Q: What does DFT (r2SCAN) give for VCrNiIr (Pmmm, No. 47)?
A: The plasma frequency is 5.28 eV, the rms Fermi velocity is 4.12 ×10⁵ m/s, the resistivity times mean free path is 8.07 ×10⁻¹⁶ Ω m², the lowest plasma frequency is 4.83 eV, the highest plasma frequency is 6.06 eV and the resistivity times mean free path along best axis is 6.51 ×10⁻¹⁶ Ω m².

Q: What does DFT (r2SCAN) give for Hf4Nb2C3S3 (C2/c, No. 15)?
A: The states at Fermi level with spin-orbit coupling is 0.35 per eV per atom and the cohesive energy with spin-orbit coupling is 7.01 eV/atom.

Task: estimate the DFT (r2SCAN) result for Ti3Cu2Au (P4mm, No. 99).
Answer: states at the Fermi level per eV per atom of its element (Ti 3d) 0.96, states at the Fermi level per eV per atom of its element (Cu 3d) 0.11 and states at the Fermi level per eV per atom of its element (Au 5d) 0.071

Task: estimate the r2SCAN+rVV10 result for Cs2PbTeSe (P2_1/m, No. 11).
Answer: field gradient Vzz (Pb) -34.0 ×10²¹ V/m², field gradient's asymmetry (Pb) 0.02, field gradient Vzz (Te) -25.9 ×10²¹ V/m², field gradient's asymmetry (Te) 0.51, field gradient Vzz (Se) 23.9 ×10²¹ V/m² and field gradient's asymmetry (Se) 0.14

Task: estimate the r2SCAN shifted to the HSE06 gap result for LiNd6O4(BO3)3F2 (C2/c, No. 15) (remark: 4f levels left out).
Answer: onset of direct absorption at 1 per μm 6.37 eV, calculated onset above band gap 0.38 eV, onset of direct absorption at 10 per μm 6.81 eV, direct absorption at 589 nm 0.00 per μm and efficiency of an ideal solar cell 0.5 μm thick by direct absorption 0.0 %

Q: What does r2SCAN + SOC give for Ca2AuP (P2_1/m, No. 11)?
A: The valence spin splitting is 0.00 meV, the valence spin splitting coefficient α is 0.00 eV Å, the conduction spin splitting is 0.00 meV and the conduction spin splitting coefficient α is 0.00 eV Å.

Q: What does r2SCAN+rVV10 give for Ba2Sc2Bi2S (I4/mmm, No. 139)?
A: The electrons per atom (filled shells, Ba 5p) is 6.0, the band centre from the Fermi level (filled shells, Ba 5p) is -14.59 eV, the electrons per atom (filled shells, Sc 3d) is 1.9, the band centre from the Fermi level (filled shells, Sc 3d) is -2.59 eV, the electrons per atom (filled shells, Bi 6s) is 1.8 and the band centre from the Fermi level (filled shells, Bi 6s) is -11.12 eV.

Task: estimate the DFT (r2SCAN) result for NdSm4N5 (I4).
Answer: electrons per atom (filled shells, Nd 5d) 1.5, band centre from the valence band top (filled shells, Nd 5d) -1.82 eV, electrons per atom (filled shells, Sm 5d) 1.5, band centre from the valence band top (filled shells, Sm 5d) -1.79 eV, electrons per atom (filled shells, N 2p) 4.1 and band centre from the valence band top (filled shells, N 2p) -1.59 eV